Simulation summary

## orthorhombic Ba2HgF6 (Immm)
r2SCAN results
ΔEf: -3.29 eV/atom